Simulation summary

Calculations on AgMg₄PdRh₂ in R3̄m, rhombohedral with r2SCAN meta-GGA yield an average Bader volume of Mg of 5.4 Å3, an average Bader volume of Rh of 26.7 Å3, an average Bader volume of Pd of 25.1 Å3 and an average Bader volume of Ag of 24.0 Å3.
Calculations on ordered Mg₂.₅Zn₀.₅Al in Cmcm, orthorhombic with r2SCAN meta-GGA yield an average Bader volume of Mg of 13.0 Å3, an average Bader volume of Zn of 27.9 Å3 and an average Bader volume of Al of 32.9 Å3.
With r²SCAN+rVV10, we obtain for Cl₄Sc in C2/m, monoclinic an average Bader volume of Sc of 9.5 Å3 and an average Bader volume of Cl of 30.8 Å3.
Calculations on Ca2Co2Ga3 in C2/m with r2SCAN meta-GGA yield an average Bader volume of Ca of 14.6 Å3, an average Bader volume of Co of 18.5 Å3 and an average Bader volume of Ga of 21.0 Å3.
Calculations on CaLa2Cu2Al7 in R-3m with r2SCAN meta-GGA yield an average Bader volume of Ca of 14.3 Å3, an average Bader volume of La of 23.4 Å3, an average Bader volume of Cu of 23.3 Å3 and an average Bader volume of Al of 18.5 Å3.
With r²SCAN+rVV10, we obtain for C₆H₁₆N₆O₆ in P2₁/c, monoclinic an average Bader volume of C of 6.4 Å3, an average Bader volume of H of 2.4 Å3, an average Bader volume of O of 17.1 Å3 and an average Bader volume of N of 16.7 Å3.
With r2SCAN meta-GGA, we obtain for Ge₃LaMn₅ in Cmcm, orthorhombic an average Bader volume of La of 23.2 Å3, an average Bader volume of Mn of 14.1 Å3 and an average Bader volume of Ge of 22.7 Å3.
Calculations on Ba₂Bi₄Cd₃ in Cmce, orthorhombic with r²SCAN+rVV10 yield an average Bader volume of Ba of 28.8 Å3, an average Bader volume of Cd of 24.1 Å3 and an average Bader volume of Bi of 38.4 Å3.
With r2SCAN meta-GGA, we obtain for La3Mg2Zn9 in Immm an average Bader volume of La of 23.5 Å3, an average Bader volume of Mg of 7.4 Å3 and an average Bader volume of Zn of 22.1 Å3.
Calculations on Fe₂GaMn in I4/mmm, tetragonal with r2SCAN meta-GGA yield an average Bader volume of Fe of 12.8 Å3, an average Bader volume of Mn of 12.1 Å3 and an average Bader volume of Ga of 14.7 Å3.
With r2SCAN meta-GGA, we obtain for MoNi in P2₁/m, monoclinic an average Bader volume of Mo of 14.0 Å3 and an average Bader volume of Ni of 11.8 Å3.
Calculations on CaCu₃F₁₂Rb₂ in C2/m, monoclinic with r2SCAN meta-GGA yield an average Bader volume of Rb of 28.6 Å3, an average Bader volume of Ca of 11.9 Å3, an average Bader volume of Cu of 7.3 Å3 and an average Bader volume of F of 14.7 Å3.
With r2SCAN meta-GGA, we obtain for BaLaMgSbO6 in F-43m an average Bader volume of Ba of 20.3 Å3, an average Bader volume of La of 19.1 Å3, an average Bader volume of Mg of 4.4 Å3, an average Bader volume of Sb of 8.3 Å3 and an average Bader volume of O of 13.0 Å3.
With r2SCAN meta-GGA, we obtain for Ga₃Ir₄Sc in P4/mmm, tetragonal an average Bader volume of Sc of 8.9 Å3, an average Bader volume of Ir of 18.9 Å3 and an average Bader volume of Ga of 10.3 Å3.
Calculations on K2TeO4 in Fddd with r2SCAN meta-GGA yield an average Bader volume of K of 20.6 Å3, an average Bader volume of Te of 13.6 Å3 and an average Bader volume of O of 20.7 Å3.
Calculations on Ba₂Fe₃LaO₉ in P3̄m1, trigonal with r²SCAN+U yield an average Bader volume of Ba of 19.9 Å3, an average Bader volume of La of 17.7 Å3, an average Bader volume of Fe of 7.0 Å3 and an average Bader volume of O of 11.7 Å3.
With r2SCAN meta-GGA, we obtain for AcCs₃O₈Ta₂ in P3̄m1, trigonal an average Bader volume of Cs of 36.3 Å3, an average Bader volume of Ac of 22.3 Å3, an average Bader volume of Ta of 12.0 Å3 and an average Bader volume of O of 19.8 Å3.
Calculations on BeTe₂Zn in I4̄2d, tetragonal with r²SCAN+rVV10 yield an average Bader volume of Zn of 16.5 Å3, an average Bader volume of Be of 3.0 Å3 and an average Bader volume of Te of 40.4 Å3.
With r²SCAN+rVV10, we obtain for CsAcHfS4 in P21/m an average Bader volume of Cs of 40.0 Å3, an average Bader volume of Ac of 25.2 Å3, an average Bader volume of Hf of 14.4 Å3 and an average Bader volume of S of 36.2 Å3.
With r2SCAN meta-GGA, we obtain for IrNiY₃ in C2/m, monoclinic an average Bader volume of Y of 19.1 Å3, an average Bader volume of Ni of 23.4 Å3 and an average Bader volume of Ir of 34.8 Å3.
With r²SCAN+U, we obtain for MnO₁₁Rb₂U₃ in R3̄c, rhombohedral an average Bader volume of Rb of 23.8 Å3, an average Bader volume of Mn of 10.3 Å3, an average Bader volume of U of 14.0 Å3 and an average Bader volume of O of 14.2 Å3.
With r2SCAN meta-GGA, we obtain for Ni2TaIn in P4/mmm an average Bader volume of Ni of 14.1 Å3, an average Bader volume of Ta of 13.6 Å3 and an average Bader volume of In of 18.1 Å3.
With r2SCAN meta-GGA, we obtain for As₂Li₄P₂Sr₃ in Immm, orthorhombic an average Bader volume of Li of 3.7 Å3, an average Bader volume of Sr of 19.5 Å3, an average Bader volume of As of 43.9 Å3 and an average Bader volume of P of 33.6 Å3.
With r2SCAN meta-GGA, we obtain for AuCa₈P₅ in I4̄, tetragonal an average Bader volume of Ca of 14.3 Å3, an average Bader volume of Au of 37.2 Å3 and an average Bader volume of P of 37.3 Å3.
With r²SCAN+rVV10, we obtain for F₂N₂Pd in C2/m, monoclinic an average Bader volume of Pd of 17.3 Å3, an average Bader volume of N of 16.5 Å3 and an average Bader volume of F of 13.8 Å3.
With r2SCAN meta-GGA, we obtain for Cu₂GeZr in Cmcm, orthorhombic an average Bader volume of Cu of 14.2 Å3, an average Bader volume of Zr of 14.3 Å3 and an average Bader volume of Ge of 17.8 Å3.
With r2SCAN meta-GGA, we obtain for LaO₆Ra₂Ta in C2/m, monoclinic an average Bader volume of Ra of 26.8 Å3, an average Bader volume of La of 17.6 Å3, an average Bader volume of Ta of 9.0 Å3 and an average Bader volume of O of 14.6 Å3.
With r2SCAN meta-GGA, we obtain for Ba₃IrO₆ in Fm3̄m, cubic an average Bader volume of Ba of 24.2 Å3, an average Bader volume of Ir of 10.2 Å3 and an average Bader volume of O of 14.6 Å3.
With r²SCAN+rVV10, we obtain for C₄H₈N₂OS in P2₁/c, monoclinic an average Bader volume of C of 7.8 Å3, an average Bader volume of H of 5.2 Å3, an average Bader volume of O of 16.6 Å3, an average Bader volume of N of 14.2 Å3 and an average Bader volume of S of 33.1 Å3.
Calculations on Bi₃Ca₁₀Sb₃ in P6̄2m, hexagonal with r²SCAN+rVV10 yield an average Bader volume of Ca of 17.1 Å3, an average Bader volume of Bi of 54.1 Å3 and an average Bader volume of Sb of 52.9 Å3.
Calculations on Hf₅Si₄ in P6₃/mcm, hexagonal with r2SCAN meta-GGA yield an average Bader volume of Hf of 14.7 Å3 and an average Bader volume of Si of 21.3 Å3.
Calculations on AgMnS₄Ta in Imma, orthorhombic with r2SCAN meta-GGA yield an average Bader volume of Ag of 21.3 Å3, an average Bader volume of Mn of 11.4 Å3, an average Bader volume of Ta of 12.3 Å3 and an average Bader volume of S of 24.6 Å3.